Simulation summary

| Compound | System | Theory | Remark | Ec − ε(+/-) [eV] | ε(+/-) − Ev [eV] |
|---|---|---|---|---|---|
| N occupying the oxygen site in underdense a-InGaZnO₄ (ρ = 4.75 g cm⁻³) | at an O site originally bonded to Ga at 1.83 Å, In at 2.10 Å, In at 2.21 Å | HISS | a learned potential made the glass; not checked against measurements, and a related check on crystals missed; one site in one model | 1.57 | 1.89 |